formula  space group  functional  ΔHf [eV atom⁻¹]
Ca5Ag2Ga  #140  DFT (r2SCAN)  -0.32
LaGe  Cmcm  DFT (r2SCAN)  -0.94
Zr6TaRh5  Immm  DFT (r2SCAN)  -0.65
SrNiSn4  #63  DFT (r2SCAN)  -0.30
VAu2Zn  #123  DFT (r2SCAN)  -0.21
Tl2Pt3SnS6  #164  DFT (r2SCAN)  -0.60
La2RuIr3P4  #115  DFT (r2SCAN)  -1.16
V3OF11  #1  r2SCAN+U+rVV10  -2.85
Ta8Pd  #139  DFT (r2SCAN)  -0.10
NaBeVS3  #63  DFT (r2SCAN)  -1.23
K3As2Te4  #15  r2SCAN+rVV10  -0.63
CaRhAsO6  P-31c  DFT (r2SCAN)  -1.62
Mg3Ag2In3  #155  DFT (r2SCAN)  -0.10
Sr6Zn5Al  Cmmm  DFT (r2SCAN)  -0.16
C5H4BrClCuN  #14  r2SCAN+rVV10  -0.09
ordered CuIn0.5Al0.5Se0.5S1.5  #1  DFT (r2SCAN)  -0.76